Relaxed structures from a DFT study of the reaction Zn(C2H5)2(g) → ZnC2H5* + C2H5* (dissociative adsorption) at the two atoms of one dimer (bare As and bare As) on clean GaAs(001)-β2(2×4)

They can include metastable forms and reference structures, such as a clean host or a free molecule. Learned potentials proposed many of the starting structures, and made any amorphous part.

A slab (As56C4Ga44H34Zn), relaxed in r2SCAN+rVV10 with the first 56 atoms held:
139
Lattice="15.9741 0 0 0 15.9741 0 0 0 27.5" pbc="T T F"
H 0.833 0 6
H 3.16 0 6
H 7.154 0 6
H 8.82 0 6
H 11.147 0 6
H 15.141 0 6
H 3.16 3.994 6
H 4.827 3.994 6
H 7.154 3.994 6
H 11.147 3.994 6
H 12.814 3.994 6
H 15.141 3.994 6
H 0.833 7.987 6
H 3.16 7.987 6
H 7.154 7.987 6
H 8.82 7.987 6
H 11.147 7.987 6
H 15.141 7.987 6
H 3.16 11.981 6
H 4.827 11.981 6
H 7.154 11.981 6
H 11.147 11.981 6
H 12.814 11.981 6
H 15.141 11.981 6
As 1.997 0 6.994
As 5.99 0 6.994
As 9.984 0 6.994
As 13.977 0 6.994
As 1.997 3.994 6.994
As 5.99 3.994 6.994
As 9.984 3.994 6.994
As 13.977 3.994 6.994
As 1.997 7.987 6.994
As 5.99 7.987 6.994
As 9.984 7.987 6.994
As 13.977 7.987 6.994
As 1.997 11.981 6.994
As 5.99 11.981 6.994
As 9.984 11.981 6.994
As 13.977 11.981 6.994
Ga 1.997 1.997 8.406
Ga 5.99 1.997 8.406
Ga 9.984 1.997 8.406
Ga 13.977 1.997 8.406
Ga 1.997 5.99 8.406
Ga 5.99 5.99 8.406
Ga 9.984 5.99 8.406
Ga 13.977 5.99 8.406
Ga 1.997 9.984 8.406
Ga 5.99 9.984 8.406
Ga 9.984 9.984 8.406
Ga 13.977 9.984 8.406
Ga 1.997 13.977 8.406
Ga 5.99 13.977 8.406
Ga 9.984 13.977 8.406
Ga 13.977 13.977 8.406
As 4.014 2.006 9.808
As 11.971 1.962 9.761
As 0.047 2.076 9.758
As 8.005 2.073 9.806
As 8.005 5.911 9.808
As 4.015 5.981 9.81
As 11.972 9.948 9.761
As 4.015 9.995 9.809
As 0.047 10.064 9.759
As 8.004 10.062 9.805
As 8.003 13.897 9.806
As 4.015 13.966 9.811
As 12.047 5.991 9.905
As 15.955 5.952 9.896
As 15.956 13.938 9.897
As 12.047 13.979 9.905
Ga 8.055 7.988 11.08
Ga 8.053 15.971 11.081
Ga 4.079 -0.001 11.159
Ga 12.33 0.074 11.234
Ga 15.786 0.104 11.16
Ga 4.08 7.988 11.159
Ga 12.331 8.06 11.234
Ga 15.786 8.092 11.16
Ga 12.204 3.889 11.27
Ga 15.919 3.921 11.348
Ga 4.1 3.992 11.283
Ga 8.05 3.991 11.347
Ga 12.204 11.876 11.268
Ga 4.103 11.979 11.29
Ga 8.044 11.979 11.345
Ga 15.919 11.909 11.352
As 1.95 0.011 12.449
As 10.149 0.001 12.431
As 1.949 7.998 12.447
As 10.149 7.991 12.43
As 6.087 7.989 12.475
As 6.085 15.965 12.475
As 14.079 0.734 12.817
As 14.037 3.272 12.813
As 2.089 3.99 12.757
As 6.06 3.989 12.839
As 10.086 3.983 12.768
As 14.079 8.722 12.817
As 14.034 11.26 12.815
As 2.09 11.978 12.763
As 10.081 11.969 12.756
As 6.062 11.976 12.852
Ga 2.677 1.853 13.818
Ga 9.466 1.85 13.817
Ga 2.668 6.139 13.799
Ga 9.473 6.128 13.802
Ga 2.68 9.837 13.819
Ga 9.477 9.84 13.822
Ga 2.667 14.129 13.807
Ga 9.485 14.108 13.806
Ga 6.073 1.794 14.103
Ga 6.074 6.184 14.1
Ga 6.07 9.78 14.12
Ga 6.063 14.17 14.117
As 4.127 1.256 15.61
As 8.022 1.265 15.617
As 4.121 6.722 15.596
As 8.027 6.703 15.609
As 4.121 9.229 15.616
As 8.027 9.219 15.613
As 4.114 14.722 15.609
As 8.024 14.722 15.597
H 10.581 11.641 15.839
H 5.864 11.854 16.396
H 10.848 14.002 16.748
C 10.282 11.893 16.865
Zn 8.336 12.001 16.967
C 6.422 12.008 17.331
H 12.15 12.951 17.295
C 11.068 13.113 17.346
H 10.55 11.012 17.463
H 6.151 13.016 17.665
H 6.251 9.955 18.066
C 5.998 10.972 18.375
H 10.827 13.368 18.381
H 4.918 10.991 18.557
H 6.491 11.147 19.335

A slab (As56C4Ga44H34Zn), relaxed in r2SCAN+rVV10 with the first 56 atoms held:
139
Lattice="15.9741 0 0 0 15.9741 0 0 0 27.5" pbc="T T F"
H 0.833 0 6
H 3.16 0 6
H 7.154 0 6
H 8.82 0 6
H 11.147 0 6
H 15.141 0 6
H 3.16 3.994 6
H 4.827 3.994 6
H 7.154 3.994 6
H 11.147 3.994 6
H 12.814 3.994 6
H 15.141 3.994 6
H 0.833 7.987 6
H 3.16 7.987 6
H 7.154 7.987 6
H 8.82 7.987 6
H 11.147 7.987 6
H 15.141 7.987 6
H 3.16 11.981 6
H 4.827 11.981 6
H 7.154 11.981 6
H 11.147 11.981 6
H 12.814 11.981 6
H 15.141 11.981 6
As 1.997 0 6.994
As 5.99 0 6.994
As 9.984 0 6.994
As 13.977 0 6.994
As 1.997 3.994 6.994
As 5.99 3.994 6.994
As 9.984 3.994 6.994
As 13.977 3.994 6.994
As 1.997 7.987 6.994
As 5.99 7.987 6.994
As 9.984 7.987 6.994
As 13.977 7.987 6.994
As 1.997 11.981 6.994
As 5.99 11.981 6.994
As 9.984 11.981 6.994
As 13.977 11.981 6.994
Ga 1.997 1.997 8.406
Ga 5.99 1.997 8.406
Ga 9.984 1.997 8.406
Ga 13.977 1.997 8.406
Ga 1.997 5.99 8.406
Ga 5.99 5.99 8.406
Ga 9.984 5.99 8.406
Ga 13.977 5.99 8.406
Ga 1.997 9.984 8.406
Ga 5.99 9.984 8.406
Ga 9.984 9.984 8.406
Ga 13.977 9.984 8.406
Ga 1.997 13.977 8.406
Ga 5.99 13.977 8.406
Ga 9.984 13.977 8.406
Ga 13.977 13.977 8.406
As 4.015 2.007 9.81
As 11.972 1.963 9.763
As 0.047 2.076 9.76
As 8.003 2.077 9.803
As 8.003 5.91 9.806
As 4.015 5.977 9.812
As 4.015 9.992 9.809
As 11.972 9.951 9.761
As 0.047 10.061 9.759
As 8.005 10.064 9.805
As 8.003 13.9 9.807
As 4.016 13.967 9.811
As 12.047 5.992 9.905
As 15.956 5.951 9.898
As 15.955 13.938 9.896
As 12.048 13.979 9.905
Ga 8.053 0.003 11.078
Ga 8.056 7.986 11.075
Ga 4.08 -0.001 11.16
Ga 12.329 0.073 11.235
Ga 15.783 0.104 11.16
Ga 4.079 7.985 11.159
Ga 12.333 8.062 11.231
Ga 15.788 8.09 11.162
Ga 12.198 3.891 11.274
Ga 4.102 3.991 11.292
Ga 8.044 3.991 11.346
Ga 12.204 11.877 11.27
Ga 15.92 11.907 11.348
Ga 4.102 11.978 11.285
Ga 8.052 11.981 11.346
Ga 15.918 3.921 11.352
As 1.948 0.007 12.446
As 10.145 0.005 12.419
As 10.15 7.995 12.423
As 6.087 0.006 12.477
As 1.952 7.994 12.453
As 6.089 7.984 12.47
As 14.078 0.736 12.819
As 14.034 3.274 12.817
As 2.089 3.989 12.766
As 10.074 3.991 12.756
As 14.08 8.722 12.817
As 14.037 11.26 12.812
As 2.091 11.972 12.757
As 6.064 11.977 12.841
As 10.087 11.973 12.769
As 6.062 3.989 12.852
Ga 2.67 1.846 13.82
Ga 9.519 1.855 13.84
Ga 2.677 6.139 13.808
Ga 9.481 6.132 13.8
Ga 2.683 9.836 13.819
Ga 9.467 9.839 13.815
Ga 2.668 14.121 13.796
Ga 9.477 14.12 13.798
Ga 6.055 1.795 14.125
Ga 6.082 6.189 14.107
Ga 6.081 9.78 14.104
Ga 6.076 14.174 14.1
H 11.422 1.947 14.853
As 4.108 1.235 15.616
As 8.015 1.238 15.597
As 4.131 6.732 15.605
As 8.04 6.73 15.607
As 4.136 9.24 15.61
As 8.03 9.241 15.616
As 4.119 14.703 15.594
As 8.034 14.698 15.609
H 11.41 4.224 15.833
C 11.709 2.091 15.916
H 12.803 2.07 15.871
H 11.373 1.199 16.45
C 11.159 3.387 16.496
H 6.225 4.253 16.543
Zn 9.297 3.522 17.085
H 6.122 2.724 17.403
H 11.703 3.599 17.428
C 6.336 3.788 17.529
C 7.726 4.011 18.119
H 5.546 4.203 18.163
H 7.861 5.069 18.369
H 7.81 3.468 19.069

A slab (As56C4Ga44H34Zn), relaxed in r2SCAN+rVV10 with the first 56 atoms held:
139
Lattice="15.9741 0 0 0 15.9741 0 0 0 27.5" pbc="T T F"
H 0.833 0 6
H 3.16 0 6
H 7.154 0 6
H 8.82 0 6
H 11.147 0 6
H 15.141 0 6
H 3.16 3.994 6
H 4.827 3.994 6
H 7.154 3.994 6
H 11.147 3.994 6
H 12.814 3.994 6
H 15.141 3.994 6
H 0.833 7.987 6
H 3.16 7.987 6
H 7.154 7.987 6
H 8.82 7.987 6
H 11.147 7.987 6
H 15.141 7.987 6
H 3.16 11.981 6
H 4.827 11.981 6
H 7.154 11.981 6
H 11.147 11.981 6
H 12.814 11.981 6
H 15.141 11.981 6
As 1.997 0 6.994
As 5.99 0 6.994
As 9.984 0 6.994
As 13.977 0 6.994
As 1.997 3.994 6.994
As 5.99 3.994 6.994
As 9.984 3.994 6.994
As 13.977 3.994 6.994
As 1.997 7.987 6.994
As 5.99 7.987 6.994
As 9.984 7.987 6.994
As 13.977 7.987 6.994
As 1.997 11.981 6.994
As 5.99 11.981 6.994
As 9.984 11.981 6.994
As 13.977 11.981 6.994
Ga 1.997 1.997 8.406
Ga 5.99 1.997 8.406
Ga 9.984 1.997 8.406
Ga 13.977 1.997 8.406
Ga 1.997 5.99 8.406
Ga 5.99 5.99 8.406
Ga 9.984 5.99 8.406
Ga 13.977 5.99 8.406
Ga 1.997 9.984 8.406
Ga 5.99 9.984 8.406
Ga 9.984 9.984 8.406
Ga 13.977 9.984 8.406
Ga 1.997 13.977 8.406
Ga 5.99 13.977 8.406
Ga 9.984 13.977 8.406
Ga 13.977 13.977 8.406
As 4.014 2.007 9.809
As 11.973 1.963 9.761
As 0.047 2.077 9.76
As 8.003 2.077 9.805
As 8.002 5.906 9.804
As 4.015 5.98 9.812
As 4.015 9.994 9.809
As 11.973 9.952 9.76
As 0.047 10.063 9.76
As 8.002 10.062 9.803
As 8.004 13.895 9.807
As 4.016 13.966 9.812
As 12.048 5.992 9.907
As 15.956 5.953 9.899
As 15.956 13.94 9.898
As 12.047 13.979 9.905
Ga 8.055 0 11.073
Ga 8.052 7.983 11.069
Ga 4.078 0 11.157
Ga 12.332 0.075 11.233
Ga 15.787 0.106 11.162
Ga 4.079 7.988 11.16
Ga 12.329 8.064 11.234
Ga 15.784 8.093 11.165
Ga 12.199 3.887 11.274
Ga 4.102 3.993 11.289
Ga 8.051 3.992 11.349
Ga 12.202 11.877 11.271
Ga 15.92 11.909 11.35
Ga 4.103 11.978 11.289
Ga 8.051 11.976 11.348
Ga 15.92 3.923 11.352
As 10.148 0.001 12.424
As 10.139 7.994 12.401
As 1.951 0.013 12.452
As 1.949 8.002 12.453
As 6.089 7.982 12.472
As 6.088 15.972 12.468
As 14.079 0.736 12.818
As 14.036 3.275 12.815
As 2.091 3.99 12.764
As 6.063 3.99 12.846
As 10.084 3.977 12.757
As 14.076 8.725 12.821
As 14.036 11.263 12.813
As 2.092 11.977 12.763
As 6.065 11.975 12.847
As 10.084 11.969 12.773
Ga 9.47 1.847 13.814
Ga 2.683 1.852 13.823
Ga 2.661 6.142 13.807
Ga 9.582 6.136 13.842
Ga 2.684 9.84 13.825
Ga 9.464 9.829 13.807
Ga 2.673 14.128 13.802
Ga 9.471 14.117 13.802
Ga 6.08 1.792 14.106
Ga 6.052 6.185 14.107
Ga 6.082 9.775 14.109
Ga 6.079 14.176 14.103
H 13.473 5.989 15.022
H 11.266 7.198 15.185
H 11.058 5.437 15.475
As 4.136 1.248 15.613
As 8.029 1.248 15.617
As 4.11 6.728 15.606
As 8.015 6.715 15.578
As 4.135 9.237 15.617
As 8.038 9.225 15.62
As 4.127 14.714 15.599
As 8.03 14.711 15.61
C 11.492 6.371 15.88
C 13.008 6.206 15.989
H 13.473 7.116 16.373
H 13.267 5.389 16.664
Zn 10.409 6.721 17.479
H 7.536 7.439 18.61
H 8.515 8.868 18.89
C 9.589 6.991 19.207
C 8.325 7.853 19.243
H 9.372 5.993 19.606
H 10.351 7.414 19.871
H 7.92 7.932 20.257

A slab (As56C4Ga44H34Zn), relaxed in r2SCAN+rVV10 with the first 56 atoms held:
139
Lattice="15.9741 0 0 0 15.9741 0 0 0 27.5" pbc="T T F"
H 0.833 0 6
H 3.16 0 6
H 7.154 0 6
H 8.82 0 6
H 11.147 0 6
H 15.141 0 6
H 3.16 3.994 6
H 4.827 3.994 6
H 7.154 3.994 6
H 11.147 3.994 6
H 12.814 3.994 6
H 15.141 3.994 6
H 0.833 7.987 6
H 3.16 7.987 6
H 7.154 7.987 6
H 8.82 7.987 6
H 11.147 7.987 6
H 15.141 7.987 6
H 3.16 11.981 6
H 4.827 11.981 6
H 7.154 11.981 6
H 11.147 11.981 6
H 12.814 11.981 6
H 15.141 11.981 6
As 1.997 0 6.994
As 5.99 0 6.994
As 9.984 0 6.994
As 13.977 0 6.994
As 1.997 3.994 6.994
As 5.99 3.994 6.994
As 9.984 3.994 6.994
As 13.977 3.994 6.994
As 1.997 7.987 6.994
As 5.99 7.987 6.994
As 9.984 7.987 6.994
As 13.977 7.987 6.994
As 1.997 11.981 6.994
As 5.99 11.981 6.994
As 9.984 11.981 6.994
As 13.977 11.981 6.994
Ga 1.997 1.997 8.406
Ga 5.99 1.997 8.406
Ga 9.984 1.997 8.406
Ga 13.977 1.997 8.406
Ga 1.997 5.99 8.406
Ga 5.99 5.99 8.406
Ga 9.984 5.99 8.406
Ga 13.977 5.99 8.406
Ga 1.997 9.984 8.406
Ga 5.99 9.984 8.406
Ga 9.984 9.984 8.406
Ga 13.977 9.984 8.406
Ga 1.997 13.977 8.406
Ga 5.99 13.977 8.406
Ga 9.984 13.977 8.406
Ga 13.977 13.977 8.406
As 11.977 1.955 9.745
As 4.003 1.987 9.785
As 0.047 2.078 9.758
As 8.001 2.078 9.793
As 8.006 5.926 9.814
As 4.018 5.997 9.814
As 11.962 9.932 9.781
As 4.025 9.973 9.829
As 0.047 10.063 9.761
As 8.009 10.052 9.822
As 8.004 13.901 9.804
As 4.009 13.972 9.8
As 15.955 5.949 9.897
As 12.042 6.004 9.912
As 15.956 13.938 9.897
As 12.051 13.987 9.894
Ga 8.051 0.007 11.068
Ga 8.064 7.985 11.125
Ga 12.334 0.078 11.228
Ga 15.784 0.106 11.158
Ga 12.2 3.881 11.238
Ga 4.068 3.974 11.231
Ga 4.141 7.976 11.218
Ga 15.782 8.088 11.158
Ga 12.224 11.891 11.243
Ga 4.069 15.972 11.155
Ga 8.042 3.992 11.332
Ga 12.276 8.054 11.3
Ga 4.087 11.989 11.265
Ga 8.053 11.987 11.344
Ga 15.913 3.92 11.353
Ga 15.921 11.91 11.35
As 1.947 0.012 12.45
As 10.148 0.041 12.408
As 1.959 7.988 12.445
As 6.081 0.012 12.457
As 6.149 7.949 12.593
As 10.092 7.964 12.589
As 10.118 3.987 12.69
As 10.124 12.063 12.737
As 14.077 0.738 12.814
As 14.022 3.275 12.801
As 2.088 3.989 12.751
As 6.001 3.963 12.755
As 14.082 8.726 12.824
As 14.034 11.265 12.809
As 2.09 11.98 12.761
As 6.04 12.026 12.812
Ga 2.681 1.856 13.814
Ga 9.474 1.908 13.771
Ga 2.677 6.131 13.804
Ga 2.663 9.833 13.814
Ga 9.529 9.974 13.804
Ga 2.673 14.131 13.803
Ga 9.472 14.187 13.801
Ga 9.416 6.002 13.908
Ga 6.063 1.826 14.069
Ga 6.014 9.868 14.091
Ga 6.078 14.21 14.1
Ga 6.09 6.043 14.16
As 4.136 1.262 15.601
As 8.02 1.348 15.572
As 4.121 6.724 15.612
As 4.109 9.23 15.615
As 7.993 9.694 15.583
As 4.126 14.729 15.598
As 8.027 14.813 15.597
As 7.958 5.544 15.681
H 8.364 12.173 15.986
H 5.91 11.913 16.451
C 8.005 11.375 16.637
Zn 7.497 7.583 16.87
C 6.648 11.703 17.23
H 8.754 11.221 17.415
H 6.264 10.88 17.836
H 6.718 12.591 17.862
H 5.711 8.489 18.4
C 6.67 7.999 18.605
H 5.831 6.025 18.998
H 7.289 8.746 19.114
C 6.464 6.769 19.488
H 7.41 6.278 19.724
H 5.984 7.024 20.439

A slab (As56C4Ga44H34Zn), relaxed in r2SCAN+rVV10 with the first 56 atoms held:
139
Lattice="15.9741 0 0 0 15.9741 0 0 0 27.5" pbc="T T F"
H 0.833 0 6
H 3.16 0 6
H 7.154 0 6
H 8.82 0 6
H 11.147 0 6
H 15.141 0 6
H 3.16 3.994 6
H 4.827 3.994 6
H 7.154 3.994 6
H 11.147 3.994 6
H 12.814 3.994 6
H 15.141 3.994 6
H 0.833 7.987 6
H 3.16 7.987 6
H 7.154 7.987 6
H 8.82 7.987 6
H 11.147 7.987 6
H 15.141 7.987 6
H 3.16 11.981 6
H 4.827 11.981 6
H 7.154 11.981 6
H 11.147 11.981 6
H 12.814 11.981 6
H 15.141 11.981 6
As 1.997 0 6.994
As 5.99 0 6.994
As 9.984 0 6.994
As 13.977 0 6.994
As 1.997 3.994 6.994
As 5.99 3.994 6.994
As 9.984 3.994 6.994
As 13.977 3.994 6.994
As 1.997 7.987 6.994
As 5.99 7.987 6.994
As 9.984 7.987 6.994
As 13.977 7.987 6.994
As 1.997 11.981 6.994
As 5.99 11.981 6.994
As 9.984 11.981 6.994
As 13.977 11.981 6.994
Ga 1.997 1.997 8.406
Ga 5.99 1.997 8.406
Ga 9.984 1.997 8.406
Ga 13.977 1.997 8.406
Ga 1.997 5.99 8.406
Ga 5.99 5.99 8.406
Ga 9.984 5.99 8.406
Ga 13.977 5.99 8.406
Ga 1.997 9.984 8.406
Ga 5.99 9.984 8.406
Ga 9.984 9.984 8.406
Ga 13.977 9.984 8.406
Ga 1.997 13.977 8.406
Ga 5.99 13.977 8.406
Ga 9.984 13.977 8.406
Ga 13.977 13.977 8.406
As 4.015 2.002 9.808
As 11.972 1.963 9.76
As 0.046 2.075 9.757
As 8.004 2.072 9.804
As 8.004 5.911 9.806
As 4.015 5.98 9.809
As 4.015 9.996 9.811
As 11.971 9.952 9.762
As 0.047 10.065 9.76
As 8.004 10.065 9.808
As 8.004 13.895 9.809
As 4.016 13.965 9.813
As 12.047 5.993 9.904
As 15.955 5.953 9.895
As 15.956 13.939 9.897
As 12.046 13.98 9.906
Ga 8.054 7.987 11.077
Ga 8.05 15.972 11.081
Ga 12.331 0.076 11.233
Ga 15.787 0.104 11.162
Ga 4.078 7.987 11.157
Ga 12.331 8.062 11.232
Ga 15.785 8.092 11.159
Ga 4.081 15.972 11.163
Ga 12.203 3.89 11.269
Ga 15.916 3.921 11.343
Ga 4.101 3.99 11.279
Ga 8.051 3.99 11.342
Ga 12.202 11.878 11.273
Ga 4.105 11.98 11.294
Ga 15.921 11.91 11.352
Ga 8.044 11.979 11.356
As 10.147 0.008 12.424
As 1.948 8 12.448
As 10.149 7.993 12.427
As 1.95 0.011 12.45
As 6.086 7.977 12.472
As 6.086 15.957 12.481
As 2.085 3.987 12.745
As 14.079 0.737 12.816
As 14.036 3.274 12.811
As 6.063 3.984 12.832
As 10.087 3.985 12.764
As 14.078 8.722 12.816
As 14.036 11.259 12.815
As 2.093 11.986 12.769
As 10.083 11.981 12.778
As 6.061 11.978 12.862
Ga 2.677 1.858 13.814
Ga 9.465 1.855 13.815
Ga 2.663 6.131 13.787
Ga 9.473 6.128 13.797
Ga 2.678 9.843 13.816
Ga 9.466 9.843 13.813
Ga 2.679 14.138 13.815
Ga 9.465 14.131 13.809
Ga 6.077 1.793 14.1
Ga 6.077 6.171 14.098
Ga 6.075 9.769 14.109
Ga 6.076 14.173 14.143
As 4.128 1.278 15.606
As 8.025 1.269 15.617
As 4.117 6.683 15.59
As 8.029 6.691 15.609
As 4.119 9.184 15.604
As 8.03 9.198 15.612
As 4.118 14.746 15.619
As 8.038 14.735 15.624
H 6.717 12.141 16.366
H 4.984 12.112 16.649
C 5.956 11.955 17.137
Zn 6.057 10.083 17.687
H 6.01 7.552 17.868
H 6.032 13.986 17.968
C 6.128 12.943 18.292
C 6.165 8.361 18.59
H 8.342 8.182 18.67
H 7.111 12.844 18.759
H 5.381 12.783 19.073
C 7.48 8.144 19.342
H 5.317 8.301 19.282
H 7.51 7.171 19.844
H 7.641 8.907 20.108

A slab (As56C4Ga44H34Zn), relaxed in r2SCAN+rVV10 with the first 56 atoms held:
139
Lattice="15.9741 0 0 0 15.9741 0 0 0 27.5" pbc="T T F"
H 0.833 0 6
H 3.16 0 6
H 7.154 0 6
H 8.82 0 6
H 11.147 0 6
H 15.141 0 6
H 3.16 3.994 6
H 4.827 3.994 6
H 7.154 3.994 6
H 11.147 3.994 6
H 12.814 3.994 6
H 15.141 3.994 6
H 0.833 7.987 6
H 3.16 7.987 6
H 7.154 7.987 6
H 8.82 7.987 6
H 11.147 7.987 6
H 15.141 7.987 6
H 3.16 11.981 6
H 4.827 11.981 6
H 7.154 11.981 6
H 11.147 11.981 6
H 12.814 11.981 6
H 15.141 11.981 6
As 1.997 0 6.994
As 5.99 0 6.994
As 9.984 0 6.994
As 13.977 0 6.994
As 1.997 3.994 6.994
As 5.99 3.994 6.994
As 9.984 3.994 6.994
As 13.977 3.994 6.994
As 1.997 7.987 6.994
As 5.99 7.987 6.994
As 9.984 7.987 6.994
As 13.977 7.987 6.994
As 1.997 11.981 6.994
As 5.99 11.981 6.994
As 9.984 11.981 6.994
As 13.977 11.981 6.994
Ga 1.997 1.997 8.406
Ga 5.99 1.997 8.406
Ga 9.984 1.997 8.406
Ga 13.977 1.997 8.406
Ga 1.997 5.99 8.406
Ga 5.99 5.99 8.406
Ga 9.984 5.99 8.406
Ga 13.977 5.99 8.406
Ga 1.997 9.984 8.406
Ga 5.99 9.984 8.406
Ga 9.984 9.984 8.406
Ga 13.977 9.984 8.406
Ga 1.997 13.977 8.406
Ga 5.99 13.977 8.406
Ga 9.984 13.977 8.406
Ga 13.977 13.977 8.406
As 4.016 2.004 9.81
As 11.972 1.964 9.761
As 0.047 2.075 9.759
As 8.005 2.075 9.806
As 8.005 5.912 9.809
As 4.016 5.979 9.811
As 11.972 9.949 9.762
As 4.015 9.994 9.81
As 0.047 10.064 9.76
As 8.003 10.06 9.802
As 8.002 13.899 9.804
As 4.015 13.966 9.811
As 12.047 5.993 9.906
As 15.955 5.951 9.896
As 15.956 13.938 9.897
As 12.047 13.98 9.905
Ga 8.055 -0.002 11.079
Ga 8.057 7.989 11.082
Ga 12.333 0.075 11.233
Ga 15.788 0.103 11.162
Ga 4.081 7.986 11.159
Ga 12.33 8.062 11.236
Ga 15.783 8.091 11.16
Ga 4.082 15.972 11.162
Ga 12.205 3.89 11.271
Ga 15.921 3.92 11.348
Ga 4.103 3.99 11.286
Ga 8.052 3.992 11.348
Ga 12.202 11.877 11.271
Ga 4.1 11.979 11.29
Ga 8.037 11.978 11.336
Ga 15.917 11.909 11.352
As 10.15 0.006 12.427
As 1.948 7.994 12.444
As 10.15 7.998 12.436
As 1.952 0.008 12.453
As 6.089 7.988 12.475
As 6.09 15.963 12.478
As 10.067 11.973 12.743
As 14.08 0.735 12.817
As 14.038 3.273 12.813
As 2.091 3.986 12.757
As 6.065 3.988 12.843
As 10.087 3.986 12.77
As 14.078 8.723 12.819
As 14.032 11.261 12.818
As 2.088 11.977 12.764
As 6.06 11.975 12.847
Ga 2.683 1.851 13.82
Ga 9.469 1.852 13.819
Ga 2.669 6.135 13.797
Ga 9.476 6.131 13.806
Ga 2.676 9.834 13.813
Ga 9.478 9.853 13.827
Ga 2.675 14.126 13.809
Ga 9.483 14.112 13.797
Ga 6.083 1.79 14.108
Ga 6.079 6.185 14.103
Ga 6.065 9.781 14.117
Ga 6.077 14.166 14.119
As 4.135 1.254 15.611
As 8.033 1.255 15.622
As 4.121 6.719 15.594
As 8.032 6.712 15.613
As 4.116 9.225 15.609
As 8.02 9.231 15.614
As 4.125 14.72 15.61
As 8.043 14.711 15.606
H 11.233 12.584 15.657
H 11.156 10.831 15.768
H 5.937 11.793 16.297
C 11.294 11.746 16.359
H 12.325 11.718 16.727
Zn 8.363 11.899 17.134
C 6.419 11.972 17.267
C 10.275 11.863 17.487
H 6.148 12.997 17.543
H 6.141 9.951 18.062
H 10.476 12.777 18.059
H 10.421 11.035 18.191
C 5.892 10.986 18.314
H 4.803 11.037 18.413
H 6.317 11.186 19.301

A slab (As56C4Ga44H34Zn), relaxed in r2SCAN+rVV10 with the first 56 atoms held:
139
Lattice="15.9741 0 0 0 15.9741 0 0 0 27.5" pbc="T T F"
H 0.833 0 6
H 3.16 0 6
H 7.154 0 6
H 8.82 0 6
H 11.147 0 6
H 15.141 0 6
H 3.16 3.994 6
H 4.827 3.994 6
H 7.154 3.994 6
H 11.147 3.994 6
H 12.814 3.994 6
H 15.141 3.994 6
H 0.833 7.987 6
H 3.16 7.987 6
H 7.154 7.987 6
H 8.82 7.987 6
H 11.147 7.987 6
H 15.141 7.987 6
H 3.16 11.981 6
H 4.827 11.981 6
H 7.154 11.981 6
H 11.147 11.981 6
H 12.814 11.981 6
H 15.141 11.981 6
As 1.997 0 6.994
As 5.99 0 6.994
As 9.984 0 6.994
As 13.977 0 6.994
As 1.997 3.994 6.994
As 5.99 3.994 6.994
As 9.984 3.994 6.994
As 13.977 3.994 6.994
As 1.997 7.987 6.994
As 5.99 7.987 6.994
As 9.984 7.987 6.994
As 13.977 7.987 6.994
As 1.997 11.981 6.994
As 5.99 11.981 6.994
As 9.984 11.981 6.994
As 13.977 11.981 6.994
Ga 1.997 1.997 8.406
Ga 5.99 1.997 8.406
Ga 9.984 1.997 8.406
Ga 13.977 1.997 8.406
Ga 1.997 5.99 8.406
Ga 5.99 5.99 8.406
Ga 9.984 5.99 8.406
Ga 13.977 5.99 8.406
Ga 1.997 9.984 8.406
Ga 5.99 9.984 8.406
Ga 9.984 9.984 8.406
Ga 13.977 9.984 8.406
Ga 1.997 13.977 8.406
Ga 5.99 13.977 8.406
Ga 9.984 13.977 8.406
Ga 13.977 13.977 8.406
As 4.014 2.01 9.806
As 11.972 1.963 9.761
As 0.047 2.077 9.758
As 8.006 2.069 9.808
As 8.004 5.907 9.807
As 4.016 5.983 9.811
As 11.972 9.949 9.761
As 4.014 9.995 9.809
As 0.047 10.064 9.76
As 8.003 10.06 9.803
As 8.004 13.896 9.807
As 4.015 13.966 9.811
As 12.047 5.991 9.906
As 15.956 5.953 9.897
As 15.956 13.938 9.897
As 12.047 13.98 9.906
Ga 8.053 7.985 11.076
Ga 8.06 15.967 11.086
Ga 4.077 0.003 11.153
Ga 12.334 0.076 11.234
Ga 15.787 0.105 11.16
Ga 4.079 7.989 11.161
Ga 12.333 8.061 11.233
Ga 15.786 8.093 11.162
Ga 12.204 3.889 11.271
Ga 15.919 3.922 11.348
Ga 4.101 3.995 11.284
Ga 8.051 3.988 11.347
Ga 12.204 11.876 11.269
Ga 4.098 11.978 11.29
Ga 8.042 11.976 11.343
Ga 15.92 11.908 11.352
As 1.951 0.013 12.446
As 10.159 0.001 12.435
As 10.148 7.987 12.422
As 6.082 0 12.468
As 1.95 8.001 12.452
As 6.088 7.993 12.474
As 14.082 0.733 12.818
As 14.038 3.272 12.813
As 2.089 3.992 12.756
As 6.063 3.992 12.84
As 10.086 3.982 12.771
As 14.078 8.725 12.818
As 14.035 11.264 12.816
As 2.09 11.976 12.767
As 6.059 11.975 12.848
As 10.077 11.959 12.751
Ga 9.468 1.849 13.818
Ga 2.675 1.855 13.817
Ga 2.671 6.139 13.798
Ga 9.472 6.129 13.801
Ga 2.685 9.837 13.827
Ga 9.468 9.83 13.816
Ga 2.659 14.13 13.808
Ga 9.508 14.1 13.81
Ga 6.069 1.796 14.103
Ga 6.079 6.189 14.1
Ga 6.078 9.78 14.123
Ga 6.034 14.174 14.098
As 4.123 1.258 15.61
As 8.018 1.255 15.615
As 4.126 6.718 15.595
As 8.032 6.719 15.61
As 4.132 9.225 15.622
As 8.036 9.23 15.624
As 4.103 14.725 15.611
As 7.999 14.722 15.555
H 11.052 12.478 15.698
H 11.11 14.22 16.021
H 6.08 12.141 16.378
C 11.329 13.23 16.445
H 12.419 13.177 16.548
C 5.965 11.923 17.449
H 6.292 10.89 17.59
H 4.891 11.955 17.662
C 10.597 13.01 17.766
Zn 8.648 13.052 17.849
H 10.889 12.035 18.177
C 6.766 12.89 18.323
H 6.327 13.893 18.265
H 10.942 13.749 18.5
H 6.68 12.585 19.372
